First-principles data

Formula, System, Method, Remark, Result
(111) surface of germanium with one H atop every top-layer Ge atom, "etch step (*Ge)SiBr3 + Br(g) → *Ge• + SiBr4(g) (Br• breaking the last Si-Ge back bond, from the Si side), 1.25 nm^2 surface supercell", r2SCAN+rVV10, its electronic state is in doubt; without the halogen atom's spin-orbit coupling, "zero-point vibrational energy correction to the TS energy, with separated reactants as the zero of energy 0.00 eV; ΔZPE of reaction (separated reactants → separated products) 0.00 eV"
amorphous La2O3, "reaction La-O + NH3 → La-NH2 + H-O of one molecule with one La-O bond, at one 2.55 Å bond picked for a low transition state, with the attacked La bonded to 6 O, and the leaving O to 4 La at angles of 89°, 94° and 122° to the bond", r2SCAN+rVV10, a learned potential made the glass; other bonds change too; the attacked bond doesn't fully break, ZPE(TS) − ZPE(free gas) − ZPE(empty glass) -0.04 eV; zero-point energy correction to the reaction energy (relative to the free gas and the empty glass) 0.06 eV
Zn2SiO4 glass, "reaction Zn-O + H2 → Zn-H + H-O of one molecule with one Zn-O bond, one typical site with d(Zn–O) = 1.94 Å, CN(attacked Zn) = 4 O, CN(leaving O) = 1 Si + 2 Zn, angles at O = 101° and 134° to this bond", r2SCAN+rVV10, a learned potential made the glass; other bonds change too; reducing the cations instead may be far more favourable, ZPE(TS) − ZPE(free gas) − ZPE(empty glass) 0.11 eV; zero-point energy correction to the reaction energy (relative to the free gas and the empty glass) 0.23 eV
amorphous As2Se3, "reaction Se-Se + H2O → Se-OH + H-Se of one molecule with one Se-Se bond, at one 2.31 Å bond picked as typical, with the attacked Se bonded to 1 Se and 1 As, and the leaving Se to 1 Se and 1 As at an angle of 103° to the bond", r2SCAN+rVV10, a learned potential made the glass; other bonds change too, ZPE(TS) − ZPE(free gas) − ZPE(empty glass) -0.08 eV
"Si(100)-(2×1), with one H on each dimer atom", "etch step (*Si)2(*SiH)SiH + Br(g) → (*Si)2(*SiH)Si• + HBr(g) (Br• taking H), 1.18 nm² cell", r2SCAN+rVV10, the saddle may be that of another motion; without the halogen atom's spin-orbit coupling, change in zero-point energy from the separated reactants to the transition state -0.07 eV
"θ-TaN(0001), with a full layer of NH in the places of the next N", "reaction N-TaCl4* + H → N-TaCl3* + HCl (ligand's removal by a hydrogen atom; following N-H* + TaCl5 → N-TaCl4* + HCl; the grafted Ta is bonded to one N of the surface), 0.89 nm² cell", r2SCAN+rVV10, its electronic state is in doubt, "ZPE correction to the apparent activation barrier, measured from the separated reactants 0.04 eV; ZPE contribution to the adsorption energy of the precursor state before reaction 0.03 eV"
TiSi2O6 glass, "reaction Si-O + NH3 → Si-NH2 + H-O of one molecule with one Si-O bond, one site chosen for a low-lying TS, bond length 1.66 Å, attacked Si neighbors: 4 O, leaving O neighbors: 1 Si + 1 Ti, Si–O–Ti angle: 142°", r2SCAN+rVV10, "a learned potential made the glass; other bonds change too; the highest of 2 saddles; rough, as the saddle's unstable mode wasn't resolved; counted from a lower form of the glass", ZPE(TS) − ZPE(free gas) − ZPE(empty glass) 0.13 eV
Si4O5N2 glass, "reaction Si-N + HCl → Si-Cl + H-N of one molecule with one Si-N bond, for a single 1.75 Å bond selected for its low transition-state energy, attacked Si coordinated by 2 O and 2 N, leaving N by 3 Si at 115° and 129° to that bond", r2SCAN+rVV10, "a learned potential made the glass; rough, as the saddle's unstable mode wasn't resolved; the attacked bond doesn't fully break", ZPE(TS) − ZPE(free gas) − ZPE(empty glass) 0.05 eV
β-Si3N4(0001) with NH2 and NH coverages of 6.0 and 6.0 nm⁻², "etch step (*N)2(*NH)SiCl + HCl(g) + H2O(g) → (*N)(*NH)SiCl2 + *NH + H2O(g) (HCl breaking the Si-N back bond (to *N), with H2O as the proton's relay), supercell cross-section 1.50 nm²", r2SCAN+rVV10, -, change in zero-point energy from the separated reactants to the transition state 0.21 eV; ΔZPE of reaction (isolated reactants to isolated products) 0.13 eV
InGaZnO4 glass, "reaction In-O + H2S → In-SH + H-O of one molecule with one In-O bond, reaction at one typical 2.12 Å bond, where the attacked In has 5 O ligands and the departing O binds 4 In at 90°, 99° and 117° to that bond", r2SCAN+rVV10, a learned potential made the glass; other bonds change too; the attacked bond doesn't fully break, ZPE(TS) − ZPE(free gas) − ZPE(empty glass) 0.05 eV; zero-point energy correction to the reaction energy (relative to the free gas and the empty glass) 0.18 eV
"amorphous SiOC (9 at.% C, no H, modeled as Si42C10O64)", "reaction Si-C + HBr → Si-Br + H-C of one molecule with one Si-C bond, one site selected for low TS energy, d(Si–C) = 1.88 Å, attacked Si with 2 O and 2 C neighbors, leaving C with 4 Si, ∠Si–C–Si = 87°, 109°, 139° from the attacked bond", r2SCAN+rVV10, "the glass is a bond-switching model; rough, as the saddle's unstable mode wasn't resolved", ZPE(TS) − ZPE(free gas) − ZPE(empty glass) 0.07 eV
"SiO2 (amorphous, ordinary density, from bond switching)", "reaction Si-O + HBr → Si-Br + H-O of one molecule with one Si-O bond, attack on Si bonded to 4 O, cleaving one typical 1.6 Å bond to O that bridges 2 Si at 147°", r2SCAN+rVV10, the glass is a bond-switching model; the highest of 3 saddles; the attacked bond doesn't fully break; a higher saddle may lie on the way, ZPE(TS) − ZPE(free gas) − ZPE(empty glass) 0.13 eV
amorphous HfSiO4, "reaction Si-O + HCl → Si-Cl + H-O of one molecule with one Si-O bond, at one 1.65 Å bond picked as typical, with the attacked Si bonded to 4 O, and the leaving O to 1 Si and 2 Hf at angles of 125° and 137° to the bond", r2SCAN+rVV10, "a learned potential made the glass; the highest of 2 saddles; rough, as the saddle's unstable mode wasn't resolved; leaves out any barrier to the bond's final parting", ZPE(TS) − ZPE(free gas) − ZPE(empty glass) 0.13 eV
a-SiC:H with 42 at.% H (modeled as Si40C44H60), "reaction Si-C + HBr → Si-Br + H-C of one molecule with one Si-C bond, site: one bond selected for low TS energy, length: 1.9 Å, attacked Si neighbours: 4 C, leaving C neighbours: 4 Si, angles to the bond at C: 84°, 104°, 136°", r2SCAN+rVV10, "the glass is a bond-switching model; the highest of 2 saddles; rough, as the saddle's unstable mode wasn't resolved", ZPE(TS) − ZPE(free gas) − ZPE(empty glass) 0.12 eV
GeSe glass, "reaction Ge-Se + NH3 → Ge-NH2 + H-Se of one molecule with one Ge-Se bond, attack on Ge bonded to 2 Se and 2 Ge at one representative 2.4 Å bond, leaving Se bonded to 2 Ge, 96° bond angle at that Se", r2SCAN+rVV10, "a learned potential made the glass; the highest of 2 saddles; rough, as the saddle's unstable mode wasn't resolved; the attacked bond doesn't fully break", ZPE(TS) − ZPE(free gas) − ZPE(empty glass) -0.06 eV
Hf2Si2O5N2 glass, "reaction Si-N + HCl → Si-Cl + H-N of one molecule with one Si-N bond, for one typical Si–N bond of length 1.72 Å, Si bound to 2 O and 2 N, departing N bound to 3 Si, Si–N–Si angles of 109° and 128° to this bond", r2SCAN+rVV10, a learned potential made the glass; other bonds change too; the attacked bond doesn't fully break, ZPE(TS) − ZPE(free gas) − ZPE(empty glass) 0.01 eV; zero-point energy correction to the reaction energy (relative to the free gas and the empty glass) 0.16 eV